In8O8STe3 (space group P4/mmm) by PBEsol -> formation enthalpy -0.96 eV per atom